In₇Sn₂ (space group P3̄1m, No. 162)
functional: MACE-MPA-0 (machine-learned potential)
enthalpy of formation: 0.01 eV atom⁻¹

BaYAlO4 (space group I4mm)
functional: RPA@r2SCAN
remark: doubtful: it includes the strain energy of another functional's geometry
enthalpy of formation: -3.39 eV atom⁻¹